Simulation summary

r2SCAN run on Y2RhPd3Ga4 [P-4m2] finished: colour parameter L* = 79, CIELAB a* (+ red, − green) = 5, colour coordinate b* = 6, colour coordinate C* (CIELAB) = 8
r2SCAN run on ThPd2Ge2 [I4/mmm] finished: colour parameter L* = 76, CIELAB a* (+ red, − green) = -5, colour coordinate b* = 12, colour coordinate C* (CIELAB) = 13
r2SCAN run on Sc3Mg2Pd2 [C2/m] finished: colour parameter L* = 79, CIELAB a* (+ red, − green) = -1, colour coordinate b* = 7, colour coordinate C* (CIELAB) = 7
r2SCAN run on HfRuP [Pnma] finished: colour parameter L* = 77, CIELAB a* (+ red, − green) = 3, colour coordinate b* = 2, colour coordinate C* (CIELAB) = 4